Calculations on Co2PdPt (P21/m, #11) with PBEsol yield a magnetic moment of 1.08 μB/atom.